Crystal, Symmetry, System, Functional, Remark, Result
reaction Ir(hfac)(CO)2* → Ir(CO)2* + hfac* on Ir(211) precovered with 7.7 NH per nm², -, "1.82 nm² cell, hfac: hexafluoroacetylacetonate", harmonic transition-state theory on RPBE//rev-vdW-DF2, "an adsorbed state may be short-lived; it may split as it lands; the barrier may be far too high, as the path may not begin at the reactant's lowest pose; DFT didn't follow the whole path; may be too fast, as any rise to the separated fragments isn't counted; the reactant is unbound in this method, so this means little", log10 kf(200 °C) in s⁻¹ 10.7; log10 kf(300 °C) in s⁻¹ 11.3; log10 kf(400 °C) in s⁻¹ 11.7
amorphous indium gallium zinc oxide with an atomic ratio of In:Ga:Zn = 3:1:2, -, "O atom (neighbours Ga at 1.86 Å (which has 4 O), In at 2.09 Å (5 O), In at 2.13 Å (5 O)), non-defective cell, melt-quench realization 5, spectrum broadened by 1 eV, photon energies calibrated using the experimental ZnO peak", r2SCAN with a full core hole, not checked against measurements; a learned potential made the glass, "σ_peak (O K-edge absorption, 1st of 3 peaks) 1.07 Mb; O K-edge absorption cross section at the 2nd of 3 peaks 0.77 Mb; photoabsorption cross-section σ at the 3rd of 3 O K-edge peaks 0.56 Mb"
zinc-blende InAs, F-43m, "Br on As's site, charge +2, no free-carrier scattering, 1e20 defects/cm³", HSE06 (partly with r2SCAN force constants) + T-matrix and Boltzmann transport, the same calculation in r2SCAN missed its lab check on dopants that give free carriers; the defect's scattering is probably a little low, ⟨τph-def⁻¹⟩ at 0.5 THz (IFC perturbation only) 0.16 ns⁻¹; ⟨τph-def⁻¹⟩ at 1 THz (IFC perturbation only) 5.6 ns⁻¹; ⟨τph-def⁻¹⟩ at 1.5 THz (IFC perturbation only) 43 ns⁻¹; ⟨τph-def⁻¹⟩ at 2 THz (IFC perturbation only) 42 ns⁻¹
zinc-blende silicon carbide, -, "Co_{Si} center, 3C polytype, charge -1, spin 2, about D2d symmetry, nucleus: C with 4 Si at 1.87 to 1.89 Å, 4.77 Å from the atom with the most spin, mean of 8 alike", r2SCAN on HSE06 geometries, -, Voronoi spin population of the atom 0.017 electrons
"Al on an interfacial Si site (coincidence interface, Si-terminated CoSi2(111) / β-Si3N4(0001))", -, "one solute atom per 0.49 nm², with Si3N4 strained -1.2% and -1.2% to fit a 4:1 surface-cell match at 0° rotation", r²SCAN, "not checked against measurements; an idealized interface, with no sites tried inside the Si3N4; depends on the coverage, as the cell is narrow; the fracture surfaces are metastable; holds only for this coverage, as the guest rebuilds the face; includes a transfer of charge that parted faces wouldn't have", surface segregation energy from a substitutional site in bulk CoSi2 to the Si3N4 fracture surface (negative if favorable) -0.41 eV
near-interface O interstitial in the m-HfO2(001)/a-SiO2 stack, -, "5.2 Å past interface 2 into the amorphous SiO2, for q = +1 bound to 1 O + 2 Si, for q = -2 bound to 2 Si", r²SCAN, one site in one model; one charge is only metastable; the same calculation in HSE06 missed its lab check, height of the +1/0 charge-state transition level above the valence band maximum of monoclinic HfO2 -0.96 eV
Mo at the coincidence heterointerface of Rh(111) on Si-terminated 3C-SiC(111), -, "one solute atom per 0.75 nm², with SiC strained 0.7% and 0.7% to fit a 4:3 surface-cell match at 30° rotation", r²SCAN, "not checked against measurements; an idealized interface, with no sites tried inside the SiC", "E_seg at the most favorable segregation site, relative to a substitutional site in bulk Rh (negative if bound) -0.07 eV"
niobium, Im-3m, "pair of hydrogen and nitrogen interstitials, supercell of 108 sites, pair distance 3.31 Å, 1 shared host neighbour, H with 4 and N with 6 neighbouring Nb", r²SCAN, "not checked against measurements; the interaction reaches far, so further shells and periodic images may matter", pair binding energy (positive when binding is favorable) -0.124 eV
amorphous indium gallium zinc oxide with an atomic ratio of In:Ga:Zn = 4:1:1, -, "O atom (bonded to 3 In; 3.76 Å from the defect) at an O vacancy holding one H (charge -1; as H on metal; the missing O was bonded to 2 In, 1 Ga and 1 Zn; nearest metals Zn at 2.0 Å, In at 2.2 Å, In at 2.3 Å, Ga at 2.5 Å and Ga at 3.3 Å)", r²SCAN, "not checked against measurements; a learned potential made the glass; it may ionize in a larger cell; metals trap two of the electrons, and in HSE06 such forms are almost never as stable as charge +1; without the cell's charged background, about 0.2 eV higher per unit of positive charge; with the core hole its sign may differ", initial-state chemical shift of the O 1s binding energy from its mean in the defect-free film -0.51 eV; initial-state O 1s core-level binding energy shift relative to the same atom in the defect-free structure 0.00 eV
HZO, Pc, "N_{O}–N_{O} pair, polar orthorhombic phase, Hf and Zr in alternate (001) planes, charge +1, spin 1/2, on the O site with 1 Hf and 2 Zr at a mean 2.11 Å and the O site with 1 Hf and 2 Zr at a mean 2.11 Å, about C1 symmetry, nucleus: Zr with 6 O at 2.11 to 2.34 Å and 1 N at 2.19 Å, 3.03 Å from the atom with the most spin", DD-PBE0 on HSE06 geometries, the isotropic part is numerically unsure by about 3 MHz; the isotropic part lacks core polarization, a_iso(⁹¹Zr) -56.6 MHz
reaction NO* → N* + O* on Al/Cu-terminated θ-CuAl2(101), -, -, optB88-vdW//rev-vdW-DF2, not checked against measurements; the surface itself rearranges, ΔE_rxn (species adsorbed separately) -3.38 eV
reaction 3 MoO2Cl2(g) + (CH3)3CNH2(g) → MoN(s) + 2 MoOCl3(g) + 4 CO(g) + 11/2 H2(g), -, -, optB88-vdW//rev-vdW-DF2, "this method missed its lab check, putting depositions too far uphill", "ΔEel for the reaction 8.57 eV; free energy of reaction, ΔGr, at 200 °C and a partial pressure of 1 bar for each gas 2.22 eV; free energy of reaction, ΔGr, at 300 °C and a partial pressure of 1 bar for each gas 1.17 eV; free energy of reaction, ΔGr, at 400 °C and a partial pressure of 1 bar for each gas 0.12 eV"
Ru(0001) with a quarter monolayer of atomic oxygen adsorbed at hcp hollows in a (2×2) arrangement, -, "Zn atom (bonded to 2 C, and to Ru of the surface) of intact adsorbed ZnMe2, at a coverage of 0.99/nm²", r2SCAN+rVV10, "at best metastable, as a reacted form is lower", interatomic distance between bonded Zn and C atoms 1.95 Å; bond length between adsorbate Zn and surface Ru 2.83 Å; height h above the top non-H atom of the adsorbate-free slab 1.6 Å
gaseous Al(EtCp)Me2, -, name: (ethylcyclopentadienyl)dimethylaluminium, binary-encounter-Bethe (BEB) theory on Hartree-Fock orbitals with an ωB97M-V threshold, this method missed its lab check, maximum total EI cross section 24.7 Å²
rutile titanium dioxide, P42/mnm, "F_{O}–F_{O} pair, charge +1, spin 1/2, about C1 symmetry, nucleus: Ti with 6 O at 1.86 to 2.03 Å, 2.87 Å from the atom with the most spin", DD-PBE0 on HSE06 geometries, "hardly checked against measurements for such a metal; this charge is never the stable one; much of the isotropic part may be the PAW potential's error; the orbital term is left out, and may be large", ⁴⁷Ti isotropic hyperfine coupling constant 3.37 MHz
"initially bare NbN(100), after replacing 5.2 N per nm² by O", -, "removal of one surface atom as NO(g), 0.78 nm² cell", rev-vdW-DF2//r2SCAN+rVV10, not checked against measurements; an upper bound; the slab may be too thin, "energy of removal at the most favourable site found, using surface ligands where any are needed 8.12 eV"